Calculated properties

* low-density amorphous InGaZnO4 (5.53 g/cm³), O atom (neighbours Ga at 1.85 Å (which has 3 O), Zn at 1.94 Å (4 O), In at 2.12 Å (6 O); 2.89 Å from the defect) at an O vacancy (charge 0; the missing O was bonded to 1 In, 1 Ga and 1 Zn; nearest metals Ga at 1.6 Å, In at 1.8 Å, Zn at 1.9 Å, Zn at 3.1 Å and Zn at 3.1 Å): HSE06 ΔSCF on r2SCAN geometries (remark: not checked against measurements; a learned potential made the glass; includes a lasting rearrangement of the glass) oxygen 1s core-level binding energy minus its mean value in the film without defects -0.40 eV